Computed values

Ce2H4S [R-3m, #166] by DFT-r2SCAN → electron effective mass m* 5.10 mₑ
CsCoScTe3 [Cmcm] by r²SCAN+rVV10 → electron effective mass m* 1.60 mₑ
LiBaSmS3 [Pnma, #62] by DFT-r2SCAN → electron effective mass m* 0.50 mₑ
AgIBr4 [C2/c, #15] by r²SCAN+rVV10 → electron effective mass m* 1.20 mₑ
NaLiHfBr6 [P-31c, #163] by r²SCAN+rVV10 → electron effective mass m* 4.10 mₑ
PbIBr [Pnma] by r²SCAN+rVV10 → electron effective mass m* 0.46 mₑ
Na3CoPd3O8 [C2/m, #12] by r²SCAN+U → electron effective mass m* 1.20 mₑ
RbTlCdO2 [C2/m, #12] by r²SCAN+rVV10 → electron effective mass m* 0.50 mₑ
AuTaS3 [Pnma, #62] by DFT-r2SCAN → electron effective mass m* 1.60 mₑ
CsEu(BH4)3 [P2_12_12, #18] by DFT-r2SCAN → electron effective mass m* 0.81 mₑ
Ni2(OH)3Cl [R-3m, #166] by r²SCAN+U → electron effective mass m* 4.80 mₑ
FeSi2O6 [C2/c] by r²SCAN+U+rVV10 → electron effective mass m* 38.00 mₑ
Cs3Bi3NpSe8 [R-3m, #166] by r²SCAN+rVV10 → electron effective mass m* 9.40 mₑ
KNaWO2F4 [P4/nmm, #129] by DFT-r2SCAN → electron effective mass m* 12.00 mₑ
KYVBr6 [P-31c, #163] by r²SCAN+U+rVV10 → electron effective mass m* 9.20 mₑ
BaMg2MnTe4 [Cmcm] by r²SCAN+rVV10 → electron effective mass m* 0.94 mₑ